Computed values

| Crystal | Symmetry | Functional | Result | expt. |
|---|---|---|---|---|
| Hg₂AsCl₂ | No. 12 | r2SCAN+rVV10 | electrons per atom (filled shells, Cl 3p) 5.7; band centre from the valence band top (filled shells, Cl 3p) -1.84 eV | - |
| Pb₄Zn₂Si₃O₁₅S | No. 4 | r2SCAN meta-GGA | energy above hull 0.0 meV/atom; cohesive energy 5.03 eV/atom; density 6.10 g/cm³; formation energy with spin-orbit coupling -2.021 eV/atom | density 6.07 g/cm³ (queitite, calculated from X-ray cell) |